Simulation summary

According to r2SCAN+U, K5Ti3O8 (space group P-1) has an E_form of -2.54 eV/atom.
At the r2SCAN level, RhIn2 (space group P4/mmm) shows an E_form of -0.42 eV/atom.
At the PBE level, zirconium diphosphide (space group Pnma) shows an E_form of -1.02 eV/atom.
At the r2SCAN+U level, KUOsO6 (space group F-43m) shows an E_form of -2.25 eV/atom.
According to r2SCAN+U, Rb8Mn4F19 (space group P4mm) has an E_form of -2.97 eV/atom.
At the r2SCAN level, KLi6WO6 (space group R-3m) shows an E_form of -2.11 eV/atom.
At the r2SCAN level, Na3Cr2H9 (space group R3m) shows an E_form of -0.15 eV/atom.
At the PBE level, ThMnCuSi2 (space group P42/mmc) shows an E_form of -0.56 eV/atom.
At the r2SCAN+rVV10 level, B3O4Cl (space group P21) (spin-unpolarized) shows an E_form of -2.30 eV/atom.
According to r2SCAN, TiMnCuBe3 (space group R3m) has an E_form of -0.24 eV/atom.
According to r2SCAN, HfIrBe (space group P63/mmc) has an E_form of -0.69 eV/atom.
According to r2SCAN, CeRuZn (space group Pnma) has an E_form of -0.42 eV/atom.
At the r2SCAN+rVV10 level, tellurium tetrafluoride (space group P212121) shows an E_form of -2.24 eV/atom. When it is measured, the formation enthalpy is -2.1396 eV/atom (298 K).
At the PBE level, alpha-lithium metaborate shows an E_form of -2.39 eV/atom. When it is measured, the formation enthalpy is -1032.2 kJ/mol, or -2.6745 eV/atom (298.15 K).
At the r2SCAN level, Ca2AsH (space group R-3m) shows an E_form of -0.96 eV/atom.
At the r2SCAN+rVV10 level, alpha-lithium iodate shows an E_form of -1.05 eV/atom. When it is measured, the formation enthalpy is -122.35 kcal/mol, or -1.0611 eV/atom (298 K).